First-principles data

reaction of the NH₂O⁻ anion with SiH₂(GeH₃)–GeH₃ (model compound for SiGe) that cleaves the Si–Ge linkage in water, microsolvated by 3 extra waters, 1 mol/L etchant, associative route / PBE0-D3(BJ)/SMD//B3LYP-D4 (remark: this method missed its lab check; no saddle was found, so a constrained structure stands in for it; in ωB97M-V/SMD it lies below a neighboring minimum, so is no barrier from that side) / relative free energy of TS2 at 25 °C (Si-Ge cleavage, separated reactants taken as zero): 24.2 kJ mol⁻¹
the aqueous cleavage of the Ge-Ge bond of GeH(GeH3)2-GeH3 (a cluster model of germanium) by acid hydrolysis with H3O⁺, 3 further explicit waters, etchant at 1 mol/L, dissociative path / ωB97M-V/C-PCM//B3LYP-D4 (remark: this method missed its lab check; no saddle was found, so a constrained structure stands in for it) / ΔG(separated reactants → transition state 2) for forming the Ge–O bond at 25 °C: 182.3 kJ mol⁻¹
aq. H₂O₂ oxidation of In(OH)₂(H₂O)-PH₂ (In-P bond, InP cluster model), 3 additional explicit water molecules, 1 M etchant, stepwise oxidation / LC-ωPBE-D3(BJ)/SMD//B3LYP-D4 (remark: this method missed its lab check; includes the metal's uptake of water; the metal may hold too few waters) / ΔG(separated reactants → transition state 2) for forming the In–O bond at 25 °C: -317.3 kJ mol⁻¹ / Gibbs energy of the second intermediate relative to the separated reactants (with the bond whole and a new group other than water on the metal after the oxidant has split, 25 °C): -337.1 kJ/mol / G_rel of TS3 (forming In···O bond, 2 H transfers, zero at separated reactants, 25 °C): -299.8 kJ mol⁻¹
aqueous Si(OSiH₃)(OH)₂-OSiH₃ + H₃PO₄ reaction (Si–O cleavage, SiO₂ cluster model), 1 M etchant, no further explicit water, associative path / ωB97M-V/C-PCM//B3LYP-D4 (remark: this method missed its lab check; in ωB97M-V/SMD it lies below a neighboring minimum, so is no barrier from that side) / relative free energy of TS2 at 25 °C (Si-O cleavage, separated reactants taken as zero): 57.9 kJ mol⁻¹
the aqueous cleavage of the Ge-H bond of Ge(SiH3)3-H (a cluster model of SiGe) by OH⁻ with N(CH3)4⁺, 3 further explicit waters, etchant at 1 mol/L, its parts already together, direct path with no adduct / ωB97M-V/SMD//B3LYP-D4 (remark: this method missed its lab check; in ωB97M-V/SMD it lies below a neighboring minimum, so is no barrier from that side) / Gibbs free energy of the second transition state (H transfer) relative to the separated reactants at 25 °C: 112.6 kJ mol⁻¹
aqueous-phase oxidation of the Si-Si bond of Si(OH)₃-Si(SiH₃)₂GeH₃ (SiGe cluster model) by PAA, 3 additional explicit water molecules, 1 M etchant, stepwise oxidation / r²SCAN-D4/SMD//B3LYP-D4 (remark: this method missed its lab check; in ωB97M-V/SMD it lies below a neighboring minimum, so is no barrier from that side) / Gibbs free energy of the second transition state (H transfer) relative to the separated reactants at 25 °C: 35.0 kJ mol⁻¹
splitting of the silicon–chlorine bond of Si(SiH₃)₃–Cl (a cluster mimicking silicon etched with a halogen) by HF₂⁻ in water, 1 extra explicit H2O, 1 M etchant, associative mechanism / PBE0-D3(BJ)/SMD//B3LYP-D4 (remark: this method missed its lab check; no saddle was found, so a constrained structure stands in for it; with so few waters the separated reactants lie too high, so the etchant seems too reactive) / relative free energy of TS2 at 25 °C (Si-Cl cleavage, separated reactants taken as zero): 0.8 kJ mol⁻¹
aqueous cleavage of the Si-O bond of Si(CH3)2-O in the ring Si(CH3)2O(SiH2O) (a cluster model of a low-k organosilicate) by HF with H3O⁺, 3 additional explicit water molecules, 1 M preassociated etchant, associative pathway / r²SCAN-D4/SMD//B3LYP-D4 (remark: this method missed its lab check; in ωB97M-V/SMD it lies below a neighboring minimum, so is no barrier from that side) / Gibbs free energy of the second transition state (H transfer) relative to the separated reactants at 25 °C: 29.8 kJ mol⁻¹
the aqueous cleavage of the Si-N bond of SiH(OH)2-NHSiH3 (a cluster model of silicon nitride) by HF with H3PO4, 3 further explicit waters, etchant at 1 mol/L, its parts already together, associative path / PBE0-D3(BJ)/SMD//B3LYP-D4 (remark: this method missed its lab check; no saddle was found, so a constrained structure stands in for it) / relative free energy of TS2 at 25 °C (Si-N cleavage, separated reactants taken as zero): -9.9 kJ mol⁻¹
Si–Si bond cleavage in the silicon cluster model SiH₃-SiH₃ by OH⁻ in aqueous solution, microsolvated by 2 extra waters, 1 mol/L etchant, associative route / DLPNO-CCSD(T)/CBS//B3LYP-D4 plus ωB97M-V/SMD solvation (remark: this method missed its lab check; in ωB97M-V/SMD it lies below a neighboring minimum, so is no barrier from that side) / G_rel of the second TS (Si–Si bond rupture, 25 °C, zero at the isolated reactants): 30.1 kJ mol⁻¹
silicon nitride wet-etch step in which aqueous F⁻ with NH₄⁺ breaks the Si-N bond of the model cluster Si(NHSiH₃)₂(NH₂)-NHSiH₃, 3 additional explicit water molecules, 1 M preassociated etchant, associative pathway / ωB97M-V/SMD//B3LYP-D4 (remark: this method missed its lab check; in ωB97M-V/SMD it lies below a neighboring minimum, so is no barrier from that side) / Gibbs free energy of the second transition state (H transfer) relative to the separated reactants at 25 °C: 32.8 kJ mol⁻¹
the aqueous cleavage of the Si-Si bond of SiH3-SiH3 (a cluster model of silicon) by HF, 4 further explicit waters, etchant at 1 mol/L, associative path / LC-ωPBE-D3(BJ)/SMD//B3LYP-D4 (remark: this method missed its lab check; a structure keeps a stray imaginary mode) / G(TS2) − G(separated reactants) for Si–Si cleavage with H transfer at 25 °C: 113.3 kJ mol⁻¹
the aqueous cleavage of the Si-O bond of Si(CH2CH2CF3)(OH)2-OSiH3 (a cluster model of a low-k film or a silane's monolayer) by HF, 3 further explicit waters, etchant at 1 mol/L, associative path / r²SCAN-D4/SMD//B3LYP-D4 (remark: this method missed its lab check; in ωB97M-V/SMD it lies below a neighboring minimum, so is no barrier from that side) / Gibbs free energy of the second transition state (H transfer) relative to the separated reactants at 25 °C: 45.5 kJ mol⁻¹ / free energy of the third transition state (Si-O bond breaking) with respect to the isolated reactants at 25 °C: 51.1 kJ mol⁻¹
reaction in which HBr cleaves the Ti–N bond of Ti(OH)₃-NHTi(OH)₃, a model fragment of an oxidised titanium nitride surface, in an aqueous medium, explicit solvation by 3 extra waters, 1 molar etchant in preassociated form, bond from metal to entering group formed first / r²SCAN-D4/SMD//B3LYP-D4 (remark: this method missed its lab check; no saddle was found, so a constrained structure stands in for it; includes the metal's uptake of water; the metal may hold too few waters; forms with a further bridge, which can be much lower, were left out) / relative free energy of TS2 at 25 °C (Ti-N cleavage, separated reactants taken as zero): -25.9 kJ mol⁻¹
hydrolysis in aqueous acid (H₃O⁺) of the silicon–oxygen bond of Si(OH)₃-OPO(OH)₂ (a cluster representing phosphorus-doped silica glass), microsolvated by 3 extra waters, 1 mol/L etchant, associative route / ωB97M-V/C-PCM//B3LYP-D4 (remark: this method missed its lab check; in ωB97M-V/SMD it lies below a neighboring minimum, so is no barrier from that side; probably too high, as the hydronium must stay beside the bond) / Gibbs free energy of the second transition state (H transfer) relative to the separated reactants at 25 °C: 45.5 kJ mol⁻¹
reaction of HF in water that breaks the Si-O bond of Si(OH)₃-OSi(CH₃)₃ (cluster model of a silylated oxide or low-k film), microsolvated by 3 extra waters, 1 mol/L etchant, associative route / ωB97M-V/SMD//B3LYP-D4 (remark: this method missed its lab check; in ωB97M-V/SMD it lies below a neighboring minimum, so is no barrier from that side) / Gibbs free energy of the second transition state (H transfer) relative to the separated reactants at 25 °C: 45.5 kJ mol⁻¹
reaction Sn(OH)₃-OSn(OH)₃ + HO₂⁻ (aq, Sn-O cleavage, anion O-O bond kept, SnO₂ cluster model), 3 extra explicit H2O, [etchant] = 1 M, incoming ligand coordinates to the metal first / r²SCAN-D4/SMD//B3LYP-D4 (remark: this method missed its lab check; in ωB97M-V/SMD it lies below a neighboring minimum, so is no barrier from that side; includes the metal's uptake of water; the metal may hold too few waters; forms with a further bridge, which can be much lower, were left out) / Gibbs free energy of the second transition state (H transfer) relative to the separated reactants at 25 °C: -165.2 kJ mol⁻¹
Si–N bond cleavage by HF together with H₃O⁺ in the silicon nitride cluster model Si(NH₂)₃-NHSiF₃ in aqueous solution, 3 additional explicit water molecules, 1 M preassociated etchant, associative pathway / r²SCAN-D4/SMD//B3LYP-D4 (remark: this method missed its lab check; in ωB97M-V/SMD it lies below a neighboring minimum, so is no barrier from that side) / ΔG(TS2, 2 H transfers) vs. separated reactants at 25 °C: -76.1 kJ mol⁻¹
reaction of the HF₂⁻ anion with SiH₂(GeH₃)–GeH₃ (model compound for SiGe) that cleaves the Si–Ge linkage in water, microsolvated by 2 extra waters, 1 mol/L etchant, associative route / PBE0-D3(BJ)/SMD//B3LYP-D4 (remark: this method missed its lab check; no saddle was found, so a constrained structure stands in for it) / relative free energy of TS2 at 25 °C (Si-Ge cleavage, separated reactants taken as zero): 88.4 kJ mol⁻¹
Si-O bond breaking in silicon oxynitride (modeled by the cluster Si(NH₂)₃-OSiH₃) by H2O with assistance from NH₃ in aqueous solution, microsolvated by 3 extra waters, 1 mol/L etchant, associative route / r²SCAN-D4/SMD//B3LYP-D4 (remark: this method missed its lab check; in ωB97M-V/SMD it lies below a neighboring minimum, so is no barrier from that side) / Gibbs free energy of the second transition state (H transfer) relative to the separated reactants at 25 °C: 28.0 kJ mol⁻¹
aqueous cleavage of the Ga-O bond of Ga(OH)2(H2O)-OZn(OH)(H2O)2 (a cluster model of an oxide of In, Ga, Zn or Sn, such as IGZO or ITO) by oxalic acid, 3 extra explicit H2O, [etchant] = 1 M, incoming ligand coordinates to the metal first / r²SCAN-D4/SMD//B3LYP-D4 (remark: this method missed its lab check; no saddle was found, so a constrained structure stands in for it; in ωB97M-V/SMD it lies below a neighboring minimum, so is no barrier from that side; includes the metal's uptake of water; the metal may hold too few waters; forms with a further bridge, which can be much lower, were left out) / ΔG(separated reactants → transition state 2) for forming the Ga–O bond at 25 °C: -64.8 kJ mol⁻¹
B-O bond-breaking reaction in wet etching of borosilicate glass (modeled as a B(OH)₂-OSi(OH)₃ cluster) by aqueous OH⁻, microsolvated by 2 extra waters, 1 mol/L etchant, associative route / ωB97M-V/C-PCM//B3LYP-D4 (remark: this method missed its lab check; in ωB97M-V/SMD it lies below a neighboring minimum, so is no barrier from that side) / ΔG(TS2, 2 H transfers) vs. separated reactants at 25 °C: 2.8 kJ mol⁻¹
aqueous cleavage of the Si-O bond of Si(OH)3-OB(OH)3⁻ (a cluster model of borosilicate glass) by F⁻ with NH4⁺, 3 additional explicit water molecules, 1 M preassociated etchant, associative pathway / ωB97M-V/SMD//B3LYP-D4 (remark: this method missed its lab check; in ωB97M-V/SMD it lies below a neighboring minimum, so is no barrier from that side) / Gibbs free energy of the second transition state (H transfer) relative to the separated reactants at 25 °C: 34.9 kJ mol⁻¹
aqueous-phase rupture of the Si–N linkage in Si(CH₃)₂(NH₂)-NHSiH₃, a cluster mimicking SiCN, by HF₂⁻ in the presence of NH₄⁺, 3 additional explicit water molecules, 1 M preassociated etchant, associative pathway / ωB97M-V/C-PCM//B3LYP-D4 (remark: this method missed its lab check; in ωB97M-V/SMD it lies below a neighboring minimum, so is no barrier from that side) / Gibbs free energy of the second transition state (H transfer) relative to the separated reactants at 25 °C: 25.3 kJ mol⁻¹
cleavage of the Si-N bond in Si(NHSiH₃)(NH₂)₂-NH₂ (Si3N4 cluster model) by aqueous HF in the presence of HCl, 3 additional explicit water molecules, 1 M preassociated etchant, associative pathway / ωB97M-V/C-PCM//B3LYP-D4 (remark: this method missed its lab check; in ωB97M-V/SMD it lies below a neighboring minimum, so is no barrier from that side) / ΔG(TS2, 2 H transfers) vs. separated reactants at 25 °C: -50.5 kJ mol⁻¹
the aqueous cleavage of the Si-O bond of Si(C6H5)(OH)2-OSiH3 (a cluster model of a low-k film or a silane's monolayer) by water (helped by H3PO4), 3 further explicit waters, etchant at 1 mol/L, associative path / PBE0-D3(BJ)/SMD//B3LYP-D4 (remark: this method missed its lab check; in ωB97M-V/SMD it lies below a neighboring minimum, so is no barrier from that side) / ΔG(TS2, 2 H transfers) vs. separated reactants at 25 °C: 75.9 kJ mol⁻¹ / Gibbs energy ΔG at 25 °C of transition state 3 (silicon–oxygen bond cleavage accompanied by hydrogen transfer) referenced to infinitely separated reactants: 73.6 kJ mol⁻¹
aqueous cleavage of the Si-O bond of Si(CH₃)₂-O in the ring Si(CH₃)₂O(SiH₂O) (a cluster model of a low-k organosilicate) by H₃PO₄, microsolvated by 3 extra waters, 1 mol/L etchant, associative route / PBE0-D3(BJ)/SMD//B3LYP-D4 (remark: this method missed its lab check; in ωB97M-V/SMD it lies below a neighboring minimum, so is no barrier from that side) / ΔG(TS2, 2 H transfers) vs. separated reactants at 25 °C: 36.8 kJ mol⁻¹
aqueous cleavage of the Si-O bond of Si(OH)F2-OH by HF2⁻ with NH4⁺, 3 additional explicit water molecules, 1 M preassociated etchant, associative pathway / ωB97M-V/SMD//B3LYP-D4 (remark: this method missed its lab check; in ωB97M-V/SMD it lies below a neighboring minimum, so is no barrier from that side) / Gibbs free energy of the second transition state (H transfer) relative to the separated reactants at 25 °C: 8.5 kJ mol⁻¹
reaction of SiF₃-PH₂ (a cluster model of phosphorus-doped silicon) with water in aqueous solution that cleaves the Si-P bond, associative mechanism, in pure water, 3 extra water molecules treated explicitly / DLPNO-CCSD(T)/CBS//B3LYP-D4 plus ωB97M-V/SMD solvation (remark: this method missed its lab check; in ωB97M-V/SMD it lies below a neighboring minimum, so is no barrier from that side) / Gibbs free energy of the second transition state (H transfer) relative to the separated reactants at 25 °C: 22.2 kJ mol⁻¹
the aqueous cleavage of the Si-O bond of Si(OSiH3)F2-OSiH3 (a cluster model of SiO2) by F⁻, no further explicit waters, etchant at 1 mol/L, associative path / ωB97M-V/SMD//B3LYP-D4 (remark: this method missed its lab check; no saddle was found, so a constrained structure stands in for it; in ωB97M-V/SMD it lies below a neighboring minimum, so is no barrier from that side; with so few waters the separated reactants lie too high, so the etchant seems too reactive) / relative free energy of TS2 at 25 °C (Si-O cleavage, separated reactants taken as zero): 27.1 kJ mol⁻¹
rupture of the Si–N linkage upon OH⁻ attack on Si(NH₂)₃–NH₂ (a molecular model of silicon nitride) in aqueous media, microsolvated by 6 extra waters, 1 mol/L etchant, associative route / r²SCAN-D4/SMD//B3LYP-D4 (remark: this method missed its lab check; in ωB97M-V/SMD it lies below a neighboring minimum, so is no barrier from that side) / Gibbs free energy of the second transition state (H transfer) relative to the separated reactants at 25 °C: 15.1 kJ mol⁻¹ / Gibbs energy ΔG at 25 °C of transition state 3 (silicon–nitrogen bond cleavage accompanied by hydrogen transfer) referenced to infinitely separated reactants: 1.9 kJ mol⁻¹
rupture of the Si–N linkage upon H₂F₃⁻ attack on Si(NH₂)F₂–N(SiH₃)₂ (a molecular model of silicon nitride) in aqueous media, microsolvated by 3 extra waters, 1 mol/L etchant, associative route / ωB97M-V/SMD//B3LYP-D4 (remark: this method missed its lab check; in ωB97M-V/SMD it lies below a neighboring minimum, so is no barrier from that side) / ΔG(TS2, 2 H transfers) vs. separated reactants at 25 °C: -5.6 kJ mol⁻¹